We ran r²SCAN on La5CoZn2 in Pbam, orthorhombic and found that its mean net atomic charge of La from Bader analysis is 0.94 e, its mean net atomic charge of Co from Bader analysis is -1.76 e and its mean net atomic charge of Zn from Bader analysis is -1.46 e.

When Hf5ZrCo6 in Immm, orthorhombic is calculated with r²SCAN, the mean net atomic charge of Hf from Bader analysis is 1.37 e, the mean net atomic charge of Zr from Bader analysis is 1.40 e and the mean net atomic charge of Co from Bader analysis is -1.37 e.

We ran r2SCAN+rVV10 on Ru2I3Br3 in Pm, monoclinic and found that its mean net atomic charge of Ru from Bader analysis is 0.64 e, its mean net atomic charge of I from Bader analysis is -0.12 e and its mean net atomic charge of Br from Bader analysis is -0.31 e.

When KCuCdS2 in P2/c is calculated with r2SCAN+rVV10, the mean net atomic charge of K from Bader analysis is 0.83 e, the mean net atomic charge of Cu from Bader analysis is 0.31 e, the mean net atomic charge of Cd from Bader analysis is 0.86 e and the mean net atomic charge of S from Bader analysis is -1.00 e.

We ran r²SCAN on DyTiGe in P4/nmm, tetragonal and found that its mean net atomic charge of Dy from Bader analysis is 1.39 e, its mean net atomic charge of Ti from Bader analysis is 0.77 e and its mean net atomic charge of Ge from Bader analysis is -2.16 e.

We ran r²SCAN on TeSO4 in Ima2 and found that its mean net atomic charge of Te from Bader analysis is 2.53 e, its mean net atomic charge of S from Bader analysis is 2.62 e and its mean net atomic charge of O from Bader analysis is -1.29 e.

When YMgB4 in Pbam is calculated with r²SCAN, the mean net atomic charge of Y from Bader analysis is 1.76 e, the mean net atomic charge of Mg from Bader analysis is 1.62 e and the mean net atomic charge of B from Bader analysis is -0.84 e.

When Sc3MnGa5 in Amm2, orthorhombic is calculated with r²SCAN, the mean net atomic charge of Sc from Bader analysis is 1.48 e, the mean net atomic charge of Mn from Bader analysis is 0.06 e and the mean net atomic charge of Ga from Bader analysis is -0.90 e.

We ran r2SCAN+rVV10 on TlAlSe2 in I4/mcm, tetragonal and found that its mean net atomic charge of Tl from Bader analysis is 0.58 e, its mean net atomic charge of Al from Bader analysis is 2.22 e and its mean net atomic charge of Se from Bader analysis is -1.40 e.

We ran r²SCAN on Nb2WGa2 in P4/mbm, tetragonal and found that its mean net atomic charge of Nb from Bader analysis is 0.95 e, its mean net atomic charge of W from Bader analysis is -0.24 e and its mean net atomic charge of Ga from Bader analysis is -0.83 e.

We ran r2SCAN+rVV10 on Li2InBr3 in P-4m2 and found that its mean net atomic charge of Li from Bader analysis is 0.89 e, its mean net atomic charge of In from Bader analysis is 0.74 e and its mean net atomic charge of Br from Bader analysis is -0.84 e.

We ran r²SCAN on Ca4Rh7P6 in Im-3m, cubic and found that its mean net atomic charge of Ca from Bader analysis is 1.37 e, its mean net atomic charge of Rh from Bader analysis is -0.32 e and its mean net atomic charge of P from Bader analysis is -0.54 e.

When Ga2TaNb2S6 in R32, rhombohedral is calculated with r2SCAN+rVV10, the mean net atomic charge of Ga from Bader analysis is 0.63 e, the mean net atomic charge of Ta from Bader analysis is 1.73 e, the mean net atomic charge of Nb from Bader analysis is 1.56 e and the mean net atomic charge of S from Bader analysis is -1.02 e.

We ran r²SCAN on Co3NiPt4 in I4/mmm, tetragonal and found that its mean net atomic charge of Co from Bader analysis is 0.60 e, its mean net atomic charge of Ni from Bader analysis is 0.36 e and its mean net atomic charge of Pt from Bader analysis is -0.54 e.

When CsIr2As2 in I4/mmm, tetragonal is calculated with r²SCAN, the mean net atomic charge of Cs from Bader analysis is 0.74 e, the mean net atomic charge of Ir from Bader analysis is -0.36 e and the mean net atomic charge of As from Bader analysis is -0.01 e.

When LiAg2InCl6 in R3 is calculated with r²SCAN, the mean net atomic charge of Li from Bader analysis is 0.92 e, the mean net atomic charge of Ag from Bader analysis is 0.63 e, the mean net atomic charge of In from Bader analysis is 1.75 e and the mean net atomic charge of Cl from Bader analysis is -0.66 e.